[rev-vdW-DF2 with HSE06 band edges] molybdenite (MoS2) [P63/mmc, hexagonal], Ru_i defect, Δμi = 0 for all elements, relative to the elemental phases (remark: a lower state may be missing; not checked against measurements): energy of defect formation with the Fermi level at the gap centre = 2.84 eV, stable charge state q at midgap EF = 0.00 e
[r2SCAN with HSE06 band edges] cubic BN [F-43m, cubic], W_i defect, Δμi = 0 for all elements, relative to the elemental phases (remark: a lower state may be missing; not converged with the cell's size; not checked against measurements): energy of defect formation with the Fermi level at the gap centre = 19.52 eV, stable charge state q at midgap EF = 0.00 e
[rev-vdW-DF2 with HSE06 band edges] 4H-SiC [P63mc], In on Si's site, on the 2b site with 4 C neighbours at a mean 1.89 Å, with the pure elements as reservoirs (remark: a lower state may be missing; not checked against measurements): energy of defect formation with the Fermi level at the gap centre = 3.82 eV, stable charge state q at midgap EF = -1 e
[r2SCAN with HSE06 band edges] B3 AlP, Zr_Al defect, Δμi = 0 for all elements, relative to the elemental phases (remark: not checked against measurements): energy of defect formation with the Fermi level at the gap centre = 0.46 eV, stable charge state q at midgap EF = 1 e